Computed values

formula; symmetry; method; remark; excess enthalpy over a mechanical mixture of P4mm BaSrMg₂Si₂ and P4mm BaSrMg₂Ge₂ [meV atom⁻¹]
Ba2Sr2Mg4SiGe3; I4mm; optB88-vdW; doubtful: it includes the strain energy of another functional's geometry; -1.127